When the surface obtained from bare a-Al2O3 by exchanging 2.7 O per nm² for 2 Br apiece (in-plane supercell area: 1.11 nm2) is calculated with RPBE//r2SCAN+rVV10 (remark: a rebuilt layer, which a real surface needn't reach; one patch of a glass that a learned potential made), the surface-modification-induced change in vacuum level relative to the electrostatic potential at the slab center is 0.65 eV.

We ran r2SCAN on a nearest-neighbor H(i)–C(O) pair in HfO4Zr [Pc] (1Hf+2Zr-coordinated O site (mean 2.11 Å), net spin polarization 0 μB in the +1 charge state and 1 μB in the 0 charge state) (remark: a lower electronic state was found; one charge is never the lowest (negative U); from an extrapolated curve; such values missed their lab check) and found that its Franck–Condon relaxation energy in charge state 0 after a vertical transition from charge state +1 is 3.09 eV.

We ran r2SCAN on the Pb(Cd) defect in cubic CdTe (charge +2, atom: Pb with 4 Te at 2.92 Å, part of the defect) and found that its Pb Bader charge q (ground state) is 0.66 e.

When a nearest-neighbor V(N)–B(Al) pair in wurtzite AlN [P6_3mc] (charge 0, spin 1/2, about Cs symmetry, nucleus: Al with 4 N at 1.88 to 1.91 Å, 2.87 Å from the atom with the most spin, mean of 2 alike, the higher in isotropic coupling's size of 2 such) is calculated with PBEsol on HSE06 geometries (remark: the isotropic part lacks core polarization), the isotropic hyperfine parameter a for ²⁷Al is 40.0 MHz and the ²⁷Al anisotropic hyperfine constant b (A∥ = a + 2b) is 1.88 MHz.

We ran r2SCAN on B on Be's site next to interstitial H in wurtzite BeO [P63mc] (charge -4, C1 symmetry, atom: the defect's B, with 1 H, 1 O and 5 Be as neighbours) (remark: the structure may be metastable in r2SCAN) and found that its highest local vibrational mode (LVM) frequency with only this atom allowed to move is 1032 1/cm, its single-atom vibrational frequency along the axis of intermediate stiffness with all other atoms frozen is 803 1/cm and its lowest vibrational wavenumber from the single-atom partial Hessian (all other atoms frozen) is 781 1/cm.

We ran PBEsol on isolated Co_ad on Ti(0001) (biaxial tension, ε = 1.5%) (remark: the adatom is metastable, as it's lower once it enters or rearranges the surface; functionals disagree on its spin) and found that its closest Ti separation at the energetically most favourable adsorption site is 2.26 Å, its zad − z_top(clean) at the lowest-energy site is 1.50 Å and its Hirshfeld spin moment (absolute value) of the adsorbed atom at its global-minimum adsorption site is 0.01 Bohr magnetons.

When the band of the torsion of OH bonded to Si (one mode per cell) at the reacting site before the step Hf-O-H* + SiH(NMe2)3 → Hf-O-SiH(NMe2)2* + HNMe2 (earlier: HfCl4 binds at O-H and loses Cl as HCl, then H2O replaces the grafted group's Cl with OH, releasing HCl (three times)) on SiO2(101) (α-cristobalite, 4.9 single silanols/nm²) (slab model with a cell area of 1.6 nm²) is calculated with rev-vdW-DF2 (remark: not checked against measurements), the infrared band strength per cell for out-of-plane polarisation is 25 km/mol.

When outward diffusion of H at the stepped Ru(10-15) surface (the most weakly bound atom of an adsorbed layer of 9.9 H atoms/nm² (10 per cell), with the others left on the surface, from its most stable site up to 2.15 Å deep to that on the surface, no tunneling) is calculated with RPBE + harmonic transition-state theory on rescaled rev-vdW-DF2 geometries and vibrations (remark: not checked against measurements), the lg(k/s⁻¹) at 200 °C is 8.8, the lg(k/s⁻¹) at 300 °C is 9.6 and the lg(k/s⁻¹) at 400 °C is 10.1.

We ran HISS + one-dimensional multiphonon theory with HSE06 coupling on the N(O) defect in hexagonal La2O3 [P-3m1] (total magnetic moment 0 μB for q = +1 and 1 μB for q = 0, metastable configuration at q = 0) (remark: one charge is never the lowest (negative U); such values missed their lab check badly, and real capture can be far faster) and found that its direct MPE electron capture cross section at 300 K (initial charge +1) is 1.8e-14 cm².

We ran HSE06 on Cd on Ga's site in β-Ga2O3 [C2/m] (charge +1, spin 1, on the Ga site with 6 O at a mean 2.00 Å, about Cs symmetry) and found that its spin population summed over all Cd atoms is 0.19 electrons, its spin population summed over all Ga atoms is -0.03 electrons and its spin population summed over all O atoms is 1.84 electrons.

We ran optB88-vdW//rev-vdW-DF2 on the reaction Ta((CH3)3CN)(HN(CH3)2)(N(CH3)2)2(NH2)* → Ta((CH3)3CN)(N(CH3)2)2(NH2)* + HN(CH3)2* on N-terminated ε-TaN(10-11) (remark: the same calculation in rev-vdW-DF2 missed its lab check; the barrier may be too low, as DFT didn't follow the whole path) and found that its forward activation barrier from the adsorbed reactant is 0.01 eV.

When a surface F atom (bonded to Al of the adsorbate; level with the adsorbate-free surface's top heavy atom) beside reacted AlMe2Cl (turned into C2H6AlClF (with F from the slab, on Si)) on Si(111):F with a single F on every topmost Si atom (surface coverage 0.87 nm⁻²) is calculated with r2SCAN ΔSCF on r2SCAN+rVV10 geometries (remark: its lab check passed, but had no case like this; an idealized termination; other products may be lower), the F 1s BE (vs. E_vac of the adsorbate-free surface, one-point calibration to experiment) is 690.82 eV.

We ran DD-r2SCAN on a nearest-neighbor P(Si)–C(Si) pair in 4H-CSi [P6_3mc] (Si_k–Si_k site pair, M(q = 0) = 1 μ_B, M(q = -1) = 0 μ_B) (remark: one charge is never the lowest (negative U); from an extrapolated curve; such barriers missed their lab check, and real ones can be far lower) and found that its classical thermal barrier for hole capture from the 1D configuration-coordinate model, starting charge state -1 is 1.30 eV.

We ran r2SCAN on r2SCAN+rVV10 geometries on the reaction Hf-O + H2S → Hf-SH + H-O of one molecule with one Hf-O bond in non-crystalline HfSiO4 (one typical bond, r = 2.06 Å, θ(Hf–O–Hf) = 111°/115° to it, nearest neighbors of attacked Hf: 6 O, of leaving O: 3 Hf) (remark: the same calculation in r2SCAN+rVV10 missed its lab check on reaction energies; a learned potential made the glass; other bonds change too; the search is unsure in glasses with a metal; the attacked bond doesn't fully break) and found that its energy change on reaction, starting from the free gas and the gas-free glass (negative when favoured) is 1.33 eV.

When Ge segregant at the O-terminated Mo(110)/SiO2(0001) coincidence interface (SiO2 as α-quartz) (areal solute density 1/1.19 nm⁻², commensurate 17:6 surface cells, θ = 4.7°, ε(SiO2) = -0.9%, -4.3%) is calculated with PBEsol (remark: the same calculation in r2SCAN missed its lab check; an idealized interface, with no sites tried inside the SiO2; the partner has distorted; the conductor would break within itself first; the fracture surfaces are metastable; the bare oxygen-rich face may have a lower form), the Rice-Wang change in work of separation per solute atom, solute on the Mo fracture surface (negative if embrittling) is -2.16 eV.

When the recoil ejection of HfF from the surface of rearranged form of amorphous HfO2 with F, then modified (O replaced by 2 F: 0.8 per nm²) (16.41 eV recoil of HfF as a whole along the outward surface normal, 2 Hf-O and 5 Hf-F bonds to the surface, Hf 1.77 Å below the highest atom, 1.19 nm² cell, 0 K, single trajectory, departing fragment = kicked atoms plus any ligands still attached, minus any atoms that broke away) is calculated with r2SCAN molecular dynamics (remark: may be off, as the trajectory didn't conserve energy well; a learned potential made the glass), the perpendicular kinetic energy of the ejecting fragment, t = 14.38 fs is 14.72 eV, the perpendicular kinetic energy of the ejecting fragment, t = 26.65 fs is 12.05 eV, the perpendicular kinetic energy of the ejecting fragment, t = 42.41 fs is 8.68 eV, the perpendicular kinetic energy of the ejecting fragment, t = 62.38 fs is 6.05 eV, the perpendicular kinetic energy of the ejecting fragment, t = 84.28 fs is 4.05 eV and the perpendicular kinetic energy of the ejecting fragment, t = 110.31 fs is 3.59 eV.

When initially bare InP(110), after adsorbing 1.4 Br per nm² (1.47 nm² cell) is calculated with r2SCAN+rVV10 (remark: from a provisional projection), the ICOHP_avg,before of retained In–P back bonds for surface In that ends up bonded to 1 added Br is -4.89 eV and the mean ICOHP of the intact In–P back bonds after modification, for surface In bonded to 1 added Br is -4.24 eV.

We ran rev-vdW-DF2 on gaseous W(C8H10O2)(CO)3 (C8H10O2 has SMILES COc1cccc(OC)c1) (from the crystal with space group Pnma, 8 formula units per primitive cell, hypothetical packing copied from the Cr analogue) and found that its permanent dipole moment is 7.06 D and its mean r(W–C) is 2.244 Å.

When the aqueous half-reaction [WOF2(OH)2]⁻ + H2O + e⁻ ⇌ [WF2(OH)4]²⁻ is calculated with LC-ωPBE-D3(BJ)/SMD//B3LYP-D4 with no outer waters and a literature proton hydration energy (remark: the same calculation in ωB97M-V/SMD missed its lab check; the method's mean absolute error on like measurements is 0.44 V), the standard-state reduction potential referenced to SHE is -1.68 V.

When interstitial silicon just below the rhodium (110) surface (Si areal density 1.6 nm⁻², energetically preferred site between 2.15 and 4.3 Å deep) is calculated with r2SCAN+rVV10 on rescaled rev-vdW-DF2 geometries (remark: the same calculation in rev-vdW-DF2 missed its lab check on pure metals; metastable, as a structure with a displaced host atom lies over 1 eV lower), the absorption energy (Si taken from solid Si, negative if exothermic) is 1.81 eV and the relative energy (on-surface silicon taken as zero) is 3.88 eV.

When a nearest-neighbor S(Ge)–Al(Ge) pair in Ge-I (at the measured lattice, charge 0, spin 1/2, about C3v symmetry, nucleus: Ge with 3 Ge at 2.45 to 2.46 Å and 1 S at 2.51 Å, with the most spin, mean of 3 alike) is calculated with r2SCAN on HSE06 geometries (remark: the cell is far too small for this state; sensitive to the k-mesh), the Voronoi atomic spin population ρ is 0.124 electrons.

We ran TASK on r2SCAN geometries on diamond (Fd-3m) with 1.56% of the C atoms replaced by In (2.8×10²¹ cm⁻³) (periodic dopants in the neutral charge state, lattice vectors of the r2SCAN-relaxed undoped host, spin-orbit effects omitted) (remark: not checked against measurements; its carriers are neither clearly free nor bound; the valence band edge is ill-defined) and found that its calculated mean energy of the lowest minority-spin impurity band in the gap above the valence band edge is 0.34 eV, its calculated low-energy edge of the first minority-channel impurity band in the forbidden gap, referenced to the valence band edge is 0.04 eV, its calculated maximum energy of the lowest minority-spin defect band in the gap above the valence band edge is 1.23 eV, its occupation of the lowest in-gap minority-spin impurity band is 97 %, its localization on In of the lowest minority-spin impurity band in the gap is 27 % and its projected weight on the indium dopant's neighbours of the lowest minority-spin impurity band in the band gap is 37 %.

When HfO2 in the antipolar Pbca structure, dual-substituted on the cation sublattice with 9.38% Ga and 9.38% V (no applied stress, one SQS realization with cell contents Hf26Ga3V3O64) is calculated with PBEsol (remark: not checked against measurements), the energy difference from the polar Pca2_1 phase, E − E(Pca2_1) is 27.7 meV per formula unit.

We ran G₀W₀@r2SCAN + r2SCAN relaxation energies on the Ni(Nb) defect in ζ-Nb2O5 (remark: less sure for a partly filled d or f shell; a charge may not be stable; the host's gap is unsure; not converged with the cell's size; not checked against measurements) and found that its E(+/0) - E_VBM is 1.33 eV, its E(0/-) - E_VBM is 1.11 eV and its E(-/2-) - E_VBM is 1.75 eV.

We ran optB86b-vdW on r2SCAN geometries on vacancy-assisted Os migration in AlMo3 [Pm-3n] (substitutional on the Mo site, paired with V_Mo) (remark: not checked against measurements) and found that its binding energy of the solute–vacancy pair (positive values mean binding) is 0.33 eV.

We ran r2SCAN on a Zn atom (neighbours O at 1.80, 1.92 and 2.01 Å; nearest metal Ga at 3.08 Å; 2.19 Å from the defect) at an O vacancy with one H 3.7 Å away (charge 0; as H on metal; the missing O was bonded to 2 In and 1 Ga; the metals nearest to the vacant site are In at 2.0 Å, Zn at 2.2 Å, Zn at 2.6 Å, Zn at 2.7 Å and Ga at 2.9 Å) in amorphous InGaZnO4 (cooled at 270 K/ps) (remark: not checked against measurements; a learned potential made the glass; it may ionize in a larger cell; the isotropic part lacks core polarization) and found that its zinc-67 isotropic hyperfine constant is -2.5 MHz, its ⁶⁷Zn hyperfine principal value (smallest in magnitude) is 0.8 MHz, its ⁶⁷Zn HFC tensor principal value of intermediate magnitude is -3.1 MHz and its largest-magnitude ⁶⁷Zn A-tensor principal component is -5.1 MHz.

We ran optB88-vdW//rev-vdW-DF2 on the reaction NH3* → NH2* + H* on Ir(111) precovered with 1.2 (Cp) per nm² (1.61 nm² cell) (remark: the same calculation in rev-vdW-DF2 missed its lab check on clean surfaces' barriers) and found that its forward activation barrier from the adsorbed reactant is 1.25 eV and its Ea of the reverse step, with the products adsorbed apart as the reference is 0.99 eV.

When O on Se's site next to a vacancy of Se in 2H-WSe2 [P63/mmc] (2H polytype, at the measured lattice, charge 0, C3v symmetry, local vibrational mode: the 2nd highest of 2, 2-fold degenerate) is calculated with r2SCAN, the harmonic frequency is 493 1/cm and the ω_harm (¹⁶O→¹⁸O at defect O) is 466 1/cm.

When an In atom (bonded to 5 O; 3.49 Å from the defect) at an O vacancy with one H 4.0 Å away (charge -1; as H on metal; the missing O was bonded to 2 In and 2 Zn; the metals nearest to the vacant site are Ga at 1.6 Å, In at 1.6 Å, Zn at 2.1 Å, Ga at 3.2 Å and Zn at 3.4 Å) in amorphous In-Ga-Zn oxide (In:Ga:Zn = 3:1:1) is calculated with LAK on r2SCAN geometries (remark: such values missed their lab check, which had only other elements; a learned potential made the glass; it may ionize in a larger cell; metals trap two of the electrons, and in HSE06 such forms are almost never as stable as charge +1), the ¹¹⁵In quadrupolar coupling constant C_Q is 182 MHz.

When WSe2 (2H polytype, P63/mmc) containing 6.7×10²⁰ Cl atoms per cm³ on 2.08% of its Se lattice sites (layered bulk, neutral dopants in a periodic supercell, undoped r2SCAN+rVV10 lattice parameters, without SOC) is calculated with LAK on r2SCAN+rVV10 geometries (remark: not checked against measurements), the number of conduction-band electrons per donor is 1.

When an O atom (bonded to 1 In and 2 Ga; 2.89 Å from the defect) at an O vacancy (charge 0; the missing O was bonded to 1 In and 2 Ga; nearest metals Ga at 1.4 Å, In at 2.0 Å, Ga at 2.7 Å, Ga at 2.9 Å and Ga at 3.3 Å) in a-In-Ga-O (cation ratio In:Ga = 1:5) is calculated with HSE06 on r2SCAN geometries (remark: such values missed their lab check; a learned potential made the glass), the ¹⁷O NMR quadrupolar coupling parameter C_Q is 5.22 MHz.

When HfO2:Y,Ta (6.25 and 6.25 cat%, respectively) in the monoclinic P21/c phase (on a (001) polar-phase template at 0% epitaxial strain, in its own energetically favored orientation, one Hf28Y2Ta2O64 quasirandom configuration) is calculated with r2SCAN (remark: not checked against measurements), the ΔE vs. polar Pca21 film is -45.8 meV per formula unit.